formula, method, remark, separation work [J m⁻²]
Nb2AlC(0001) (P6_3/mmc)/SnO(001) (P4/nmm) stack, r2SCAN+rVV10, this method failed a lab check: work of separation, 1.87